compound  space group  system  method  remark  energy measured from that of the R3 ordering with an unlike-pair fraction of 71% [meV atom⁻¹]
rhombohedral LiBi2NbO6  R3  50% unlike-species pairs, R3 ordering  HSE06 hybrid DFT  doubtful: it includes the strain energy of another functional's geometry  23.92
SrLa2SnO6  R3  R3 order with 67% unlike pairs  SevenNet-l3i5 (machine-learned potential)  doubtful: a label or description may not fit the structure that was computed  0.297